Calculated properties

Compound & Symmetry & Case & Method & Result \\
\hline
β-InSe & No. 194 & 2D sheet, 1 layer & WC & valence band maximum below the vacuum level 6.07 eV \\
ScNbInC & P63mc & (10-10) surface, 11.3 Å film & DFT (PBEsol) & calculated band gap E_g 0.00 eV \\